DFT results

compound & space group & functional & bulk modulus K [GPa] \\
\hline
CuGa$_2$SnN$_4$ & P$\bar{6}$m2 & PET-MAD-S 1.6 (machine-learned potential) & 179 \\